Simulation summary

Formula, Case, Functional, Remark, Result
amorphous Al2O3 surface at a coverage of 7.2 OH per nm², "Cl atom (bonded to Mo; accepting 2 H bonds from O; one of 4 alike) of intact adsorbed MoOCl4, coverage 0.90 per nm²", r2SCAN ΔSCF on r2SCAN+rVV10 geometries, "not checked against measurements; one small patch, and a learned potential made the glass; the surface is metastable, as it has a lower form; less sure, as electrons probably drifted into a level that the hole pulls down", "EB(Cl 2p3/2) − EB(Cl 2p3/2, Cl bonded to Mo in MoOCl4 gas) -1.61 eV; final-state component ΔE_final of the Cl 2p3/2 shift from Cl bonded to Mo in MoOCl4 gas -0.82 eV"
(101) surface of α-cristobalite SiO2 with a single-silanol density of 4.9 nm⁻², "Cl atom (bonded to Ge; accepting an H bond from O; one of 2 alike) of intact adsorbed GeCl2, coverage 0.61 per nm²", r2SCAN ΔSCF on r2SCAN+rVV10 geometries, not checked against measurements, "EB(Cl 2p3/2) − EB(Cl 2p3/2, Cl bonded to Ge in GeCl2 gas) -1.06 eV; Cl 2p3/2 XPS shift due to initial-state effects, relative to Ge-bound Cl in GeCl2 vapor -0.33 eV; final-state component ΔE_final of the Cl 2p3/2 shift from Cl bonded to Ge in GeCl2 gas -0.73 eV"
"Ru(0001), with a quarter layer of O in hcp hollows (2×2)", "Cl atom (bonded to Ru of the surface; one of 3 alike) of reacted SnCl4 (split into Cl3Sn (on O and Ru) and Cl (on Ru)), coverage 0.99 per nm²", r2SCAN ΔSCF on r2SCAN+rVV10 geometries, not checked against measurements; other products may be lower, "Cl 2p3/2 XPS chemical shift referenced to Cl bonded to Sn in the free SnCl4 molecule after addition of the adsorbate-free surface's work function -3.14 eV; ΔBE_initial(Cl 2p3/2) vs. Cl bonded to Sn in SnCl4(g), with Φ of the adsorbate-free surface added -0.47 eV; Cl 2p3/2 core-level shift minus its initial-state part, both relative to Cl bonded to Sn in gas-phase SnCl4 and with the adsorbate-free surface work function added -2.67 eV"
uncovered (110) face of molybdenum, "Cl atom (bonded to 3 Mo of the surface; one of 3 alike) of reacted Si(nPr)Cl3 (split into C3H7Si (on Mo) and 3 × Cl (on Mo)), coverage 0.89 per nm²", PBEsol ΔSCF on r2SCAN+rVV10 geometries, not checked against measurements; other products may be lower, "core-level Cl 2p3/2 binding-energy shift (relative to Cl bonded to Si in gaseous Si(nPr)Cl3, after adding the adsorbate-free surface's work function) -2.05 eV"
Si(100)-(2×1) with one OH and one H coadsorbed on each dimer in a non-alternating arrangement along the row, "Cl atom (in ClMoO2; bonded to Mo) of the adsorbed product of the step O-H* + MoO2Cl2 → O-MoO2Cl* + HCl, coverage 0.85 per nm²", PBEsol ΔSCF on r2SCAN+rVV10 geometries, "not checked against measurements; the product may have lower forms; less sure, as electrons probably drifted into a level that the hole pulls down", "EB(Cl 2p3/2) − EB(Cl 2p3/2, Cl bonded to Mo in MoO2Cl2 gas) -2.58 eV"